DFT results

Within HSE, an Au substitutional on Ga in cubic GaAs (charge +1, spin 3/2, about C3v symmetry, nucleus: As with 3 Ga at 2.45 to 2.46 Å and 1 Au at 2.52 Å, 2.52 Å from the atom with the most spin, mean of 3 alike) (remark: the ground state is unsure; rough, as it's sensitive to the k-mesh) is found to have a quadrupole coupling eQVzz/h of ⁷⁵As of 56.0 MHz and a field-gradient asymmetry η of 0.08.